Q: What does r2SCAN give for sulvanite-type copper tantalum selenide (P-43m, cubic)?
A: The energy of formation is -0.60 eV per atom.

Task: estimate the r2SCAN result for BaMg3O4 (Pm-3m, cubic).
Answer: energy of formation -2.21 eV per atom

Task: estimate the r2SCAN result for TaPd12Sn3 (P4/mmm, tetragonal).
Answer: energy of formation -0.50 eV per atom

Q: What does r2SCAN give for Li6Ni7 (R-3m)?
A: The energy of formation is 0.01 eV per atom.

Q: What does r2SCAN+rVV10 give for Ti3TaAl2C2 (P3m1, trigonal)?
A: The energy of formation is -0.77 eV per atom.

Task: estimate the r2SCAN result for Rb3AuPb4 (Pmmn, orthorhombic).
Answer: energy of formation -0.37 eV per atom

Q: What does r2SCAN give for Rb3TaO4 (Pnma, orthorhombic)?
A: The energy of formation is -2.42 eV per atom.

Task: estimate the r2SCAN result for InAsF6 (R-3).
Answer: energy of formation -2.25 eV per atom

Q: What does HSE06+D3 give for AlSe (P63/mmc)?
A: The energy of formation is -0.78 eV per atom.

Task: estimate the r2SCAN result for Ag2SnTe2S (Cmc21, orthorhombic).
Answer: energy of formation -0.19 eV per atom

Q: What does r2SCAN give for Cu8CrSn3Se4S8 (Cm, monoclinic)?
A: The energy of formation is -0.41 eV per atom.

Q: What does HSEsol give for Ca4Al6O13 (I-43m)?
A: The energy of formation is -3.19 eV per atom.

Task: estimate the r2SCAN+U result for matsubaraite (Sr4Ti5Si4O22) (C2/m, monoclinic).
Answer: energy of formation -3.35 eV per atom

Q: What does r2SCAN give for Rh3AuZn4 (Pmmm, orthorhombic)?
A: The energy of formation is -0.43 eV per atom.

Task: estimate the r2SCAN+rVV10 result for Gd3As2Te (P-3m1, trigonal).
Answer: energy of formation -1.77 eV per atom

Task: estimate the r2SCAN result for CrMnSb2 (P-3m1).
Answer: energy of formation -0.19 eV per atom

Q: What does r2SCAN+rVV10 give for phosphorus tetroxide (C2/c, monoclinic)?
A: The energy of formation is -1.94 eV per atom.

Task: estimate the r2SCAN result for Li24CoNb7O28 (P1, triclinic).
Answer: energy of formation -2.40 eV per atom

Q: What does r2SCAN give for Cu3PSe4 (Pmn21)?
A: The energy of formation is -0.21 eV per atom.

Q: What does r2SCAN give for LuAP (P63cm, hexagonal)?
A: The energy of formation is -3.56 eV per atom.

Task: estimate the r2SCAN result for Zr5Sn3C (P63/mcm, hexagonal).
Answer: energy of formation -0.77 eV per atom

Q: What does r2SCAN give for Sr2FeAlO6 (P4/mmm, tetragonal)?
A: The energy of formation is -2.60 eV per atom.

Q: What does r2SCANh give for Ba3BiNbO8 (R3m) (no spin)?
A: The energy of formation is -2.53 eV per atom.

Task: estimate the r2SCAN result for SrBrCl (Pnma, orthorhombic).
Answer: energy of formation -2.66 eV per atom

Task: estimate the HSEsol result for CsAuGeSe3 (C2/m).
Answer: energy of formation -0.65 eV per atom

Task: estimate the r2SCAN+rVV10 result for Ba4P2O (Cmce, orthorhombic).
Answer: energy of formation -1.72 eV per atom

Task: estimate the r2SCAN result for Bi12CoO20 sillenite.
Answer: energy of formation -1.27 eV per atom

Task: estimate the r2SCAN result for Ta8Mn (I4/mmm, tetragonal).
Answer: energy of formation 0.03 eV per atom

Task: estimate the r2SCAN result for LaNiGe2 (Cmcm).
Answer: energy of formation -0.81 eV per atom

Task: estimate the r2SCAN result for BaZnOTe (Cmcm, orthorhombic).
Answer: energy of formation -1.79 eV per atom

Q: What does r2SCAN give for Zr5C3Bi2 (R-3m, rhombohedral)?
A: The energy of formation is -0.82 eV per atom.

Task: estimate the r2SCAN result for ScAg2Sn (P4/mmm, tetragonal).
Answer: energy of formation -0.28 eV per atom